crystal; space group; case; theory; remark; result
Ta2W2MoN5; No. 187; neutral Mo monovacancy, 40 atoms per supercell; DFT (r2SCAN); -; DOS near E_F (about ±0.4 eV) 0.321 states/eV per atom
Pd7SnP2Te2; I4/mmm; -; HSEsol; -; DOS near E_F (about ±0.4 eV) 0.285 states/eV per atom
MnNiGe; No. 62; (001) facet, 3.5 Å thin film; PET-OMat-S (machine-learned potential); -; specific surface energy 1.52 J m⁻²
Co2Mn3O8; No. 12; neutral Mn monovacancy (site 1 of 2), 26-site supercell, all Δμ = 0 relative to the elemental phases; DFT (r2SCAN); -; ΔE_f 5.75 eV
Tl2VCl3F3; No. 42; -; hybrid DFT (HSE06); -; magnetic moment 0.11 μB/atom
Cd2Si2P3As; No. 5; -; hybrid DFT (HSE06); -; "lattice parameter along the a axis 12.00 Å; b 5.727 Å; unit-cell edge length c 5.767 Å; density 4.264 g cm⁻³; mean nearest-neighbour distance 2.342 Å; β (conventional cell) 118.1 deg"
Ru5AuGa6; Immm; (001) surface, 12.7 Å film; DFT (PBEsol); -; specific surface energy 1.96 J m⁻²
Nb5VNi2; P-4m2; -; DFT (PBEsol); -; "polycrystalline longitudinal sound velocity 6.034 km/s; isotropic aggregate V_S 3.147 km/s; Debye temperature from elastic constants 421.8 K"
Ag7Cu2; No. 12; neutral Ag self-interstitial, Cu-rich environment, 36 atoms per supercell; r²SCAN+SOC; doubtful: it includes the strain energy of another functional's geometry; ΔE_f 1.66 eV
Sn2Pt2S5Se3; No. 6; Sb at the S position (site 2 of 5), 1-in-10 replacement; rVV10; -; ΔE_sub 1.35 eV
Al2BAs3; I-4m2; -; DFT (r2SCAN); -; volume per atom 19.7 Å3/atom
L12 TiPt3; Pm-3m; Ce substituting for Ti, 1 in 8; DFT (PBEsol); -; DOS near E_F (about ±0.4 eV) 1.035 states/eV per atom